Computed values

wurtzite Al₀.₆₇Sc₀.₃₃N with 8.33% Gd on the cation sublattice (stress-free, Al₂₈Sc₁₆Gd₄N₄₈ SQS supercell, one configuration) was studied in DFT-HSE06 (remark: this method missed its lab check; 4f levels left out), where its computed band gap (counting any defect levels) equals 4.2 eV.
Within HSE06 on r2SCAN geometries, an H atom (neighbours Ga at 1.68 Å (which has 4 O); nearest O at 2.47 and 2.66 Å) at an O vacancy holding two H (charge 0; as two H on metals; the missing O was bonded to 1 In and 2 Ga; nearest metals Ga at 1.8 Å, In at 2.1 Å, Ga at 2.9 Å, Ga at 3.0 Å and Ga at 3.3 Å) in amorphous In-Ga oxide (In:Ga = 1:1) (remark: such values missed their lab check, which had only other elements; a learned potential made the glass; includes a lasting rearrangement of the glass) is found to have a quadrupole coupling C_Q of ²H of 0.049 MHz and a field-gradient asymmetry η of 0.20.
Substitutional Ru on the Ga site in GaP (chemical potentials referenced to the elemental phases) was studied in rev-vdW-DF2 with HSE06 band edges (remark: not checked against measurements), where its formation energy with Fermi level in mid gap equals 1.79 eV and its most stable charge with Fermi level in mid gap equals 0.00 e.
adsorbed layer of N atoms on W(110) (slab area 1.14 × 10⁻¹⁴ cm² per cell) was studied in rev-vdW-DF2, where its mean formation energy per adsorbate (0.9 per nm², against N2(g)) equals -1.93 eV, its mean formation energy per adsorbate (5.3 per nm², against N2(g)) equals -1.98 eV, its mean formation energy per adsorbate (7.0 per nm², against N2(g)) equals -1.96 eV, its mean formation energy per adsorbate (8.8 per nm², against N2(g)) equals -1.81 eV, its mean formation energy per adsorbate (10.5 per nm², against N2(g)) equals -1.63 eV and its mean formation energy per adsorbate (12.3 per nm², against N2(g)) equals -1.46 eV.
Within rev-vdW-DF2//r2SCAN+rVV10, TiCl4 adsorbed on GaAs(100)-(2×2), ending in As-S pairs (coverage 0.78 per nm², intact) (remark: not checked against measurements) is found to have an adsorption energy (negative if bound) of -0.56 eV.
thermal ALD of RuAl on Al-terminated RuAl(100) from Ru(acac)2(CO)2, then AlCl3, then H2 (doses: 10 Pa for 2 s then 100 Pa for 10 s then 100 Pa for 10 s, with 5 s purges, acac: acetylacetonate) was studied in a mean-field microkinetic model on optB88-vdW//rev-vdW-DF2 (worse than guessing on published processes) (remark: this model missed its lab check; the model has no sink for the precursor's carbon, so any that stays limits growth; saturation is unsure, as dense layers rebuild the surface; no growth of RuAl, with solid Al2O3 favoured; that may be false, as this functional puts deposition too far uphill; not yet steady), where its net Al growth per cycle (300 °C) equals 0.00 atoms/nm², its net Ru growth per cycle (300 °C) equals 0.00 atoms/nm², its net Al growth per cycle (400 °C) equals 0.0087 atoms/nm² and its net Ru growth per cycle (400 °C) equals 0.027 atoms/nm².
Within ωB97X-D3(BJ), gaseous Mo(EtCp)(CO)2(NO)⁻ (doublet, anion of: dicarbonyl(ethylcyclopentadienyl)(nitrosyl)molybdenum) is found to have a shortest Mo-C distance (center to ligand) of 1.926 Å, a longest Mo-C distance (center to ligand) of 2.417 Å, a Mo-N distance of 1.894 Å, a C-Mo-C angle of 80 degrees, a smallest C-Mo-EtCp angle of 125 degrees and a largest C-Mo-EtCp angle of 127 degrees.
An O atom (bonded to 2 In, 1 Ga and 1 Zn at 1.98 to 2.18 Å) in a-InGaZnO₄ (cooling rate 270 K/ps) (no defects, quench #3) was studied in LAK on r2SCAN geometries (remark: such values missed their lab check; a learned potential made the glass; the sign means little, as η is near 1), where its quadrupole coupling C_Q of ¹⁷O equals 1.35 MHz.
Within PBE0-D3(BJ), gaseous Ru(mmp)3 (mmp: 1-methoxy-2-methyl-2-propoxo) is found to have a shortest Ru-O distance (centre to ligand) of 1.933 Å, a longest Ru-O distance (centre to ligand) of 2.219 Å, an intrinsic atomic orbital charge on the central Ru of 1.15 e and a Bader charge on the central Ru of 1.55 e.
The reaction Ge2H6(g) → Ge2H5* + H* (dissociative adsorption) at neighbouring atoms of two dimers in one row (bare Si and bare Si) on otherwise hydrogen-covered silicon (001)-(2×1) surface (slab model with a 2.36 nm² lateral cell) was studied in r2SCAN+rVV10 (remark: the saddle may be that of another motion), where its Ge-Si distance at the transition state (a bond that the reaction forms) equals 3.46 Å, its H-Si distance at the transition state (a bond that the reaction forms) equals 1.71 Å, its Ge-H distance at the transition state (a bond that the reaction breaks) equals 1.71 Å and its lower bound on the transition state's imaginary frequency equals 31 cm-1.
AuCu3-type ScPd₃ (relaxed using the r2SCAN functional) was studied in HSE06 + Boltzmann transport with a constant mean free path (remark: the same calculation in r2SCAN missed its lab check), where its ordinary weak-field Hall coefficient at 295 K (negative if electron-like) equals 1.36 ×10⁻¹⁰ m³/C.
an unsaturated bond on a Si atom bonded to three C atoms, close to the interface of SiO₂ on 4H-SiC(112̄0) (0.8 Å into the 4H-SiC from interface 2, total charge 0, reaction: Si-H → bare Si + H in a nearby bond) was studied in DFT-r2SCAN (remark: one path at one site in one model; the bonds that change differ from those named; an end point may not be fully relaxed; a higher saddle may be missing; more than one step, with one saddle converged; the path dips below its end; only H's modes are counted; the same calculation in HSE06 missed its lab check), where its zero-point correction to the forward barrier (with hydrogen) equals -0.002 eV, its zero-point correction to the forward barrier (with deuterium) equals -0.001 eV, its zero-point correction to the reverse barrier (with hydrogen) equals -0.020 eV, its zero-point correction to the reverse barrier (with deuterium) equals -0.014 eV, its zero-point correction to the reaction energy (with hydrogen) equals 0.019 eV and its zero-point correction to the reaction energy (with deuterium) equals 0.013 eV.
Within DFT-r2SCAN, MoSi₂ (I4/mmm) (C11b structure, uniaxial tension along [110], all other stress components relaxed) is found to have a stiffness of the softest long-wavelength acoustic wave (at 10% tensile strain) of 109.7 GPa.
An N atom (bonded to 2 C and Si, and to Mo of the surface) of intact adsorbed SiMe3(NMe2) on adsorbate-free Mo (110) facet (adsorbed at a surface density of 0.89 × 10¹⁴ per cm²) was studied in RPBE ΔSCF on r2SCAN+rVV10 geometries (remark: not checked against measurements; at best metastable, as a reacted form is lower), where its core-level N 1s binding-energy shift (relative to N bonded to 2 C and Si in gaseous SiMe3(NMe2), after adding the adsorbate-free surface's work function) equals 0.41 eV.
The initial uptake of bis(ethylcyclopentadienyl)ruthenium after the inhibitor hexafluoroacetylacetone (enol) (100 Pa; a full layer wherever it stays) on bare TiN(100) substrate compared with an amorphous Si₃N₄ substrate exposing 4.3 NH₂ and 4.3 NH sites per nm² (p_precursor = 10 Pa) was studied in transition-state theory on r2SCAN+rVV10 (no better than guessing on published processes) (remark: this method missed its lab check on sticking probabilities; first steps on ideal surfaces, not a film's selectivity; one patch of a glass that a learned potential made; the slab has a lower form; this approach missed its lab check on selectivity; uptake on TiN(100) may be too low), where its log10 of the uptake rate on TiN(100) over that on Si3N4 (150 °C) equals 7.4, its log10 of the uptake rate on TiN(100) over that on Si3N4 (250 °C) equals 5.1 and its log10 of the uptake rate on TiN(100) over that on Si3N4 (350 °C) equals 3.5.
a free-standing (110) slab of monoclinic (P21/c) HfO₂ with 8 cation layers (H₂O uptake: 3 per 38 Å² per face) was studied in r2SCAN+rVV10 (remark: not checked against measurements), where its mean bond length of OH bound to 3 cations (at the surface) equals 2.26 Å, its mean Bader charge of OH bound to 3 cations (at the surface) equals -0.69 e, its mean bond length of H2O bound to 1 cation (at the surface) equals 2.19 Å and its mean Bader charge of H2O bound to 1 cation (at the surface) equals -0.01 e.